| Compound | Case | Theory | d_avg of the bonds involved in the stretching mode [Å] |
|---|---|---|---|
| hydroxylated α-cristobalite SiO2(101) (single silanols, 4.9 OH/nm²) | band of the antisymmetric C-H stretch of CH3 bonded to Si (6 modes per cell) at the reacting site before the step O-SiMe3* + MoO2Cl2 → O-MoO2Cl* + SiMe3Cl (earlier: SiMe3(NMe2) binds at O-H and loses NMe2 as HNMe2), cell covering 1.6 square nanometres | rev-vdW-DF2 | 1.103 |